{"compound": "cubic H3 Ni1 Yb1", "space_group": "Pm-3m", "system": "U: 5, valence: 2", "method": "r2SCAN+U, with Yb²⁺ and U = 5 eV", "energy position of the topmost occupied 4f state from r²SCAN+U [eV]": -1.4}
{"compound": "YbRhH3", "space_group": "Pm-3m", "system": "U: 5, valence: 2", "method": "r2SCAN+U, with Yb²⁺ and U = 5 eV", "energy position of the topmost occupied 4f state from r²SCAN+U [eV]": -1.2}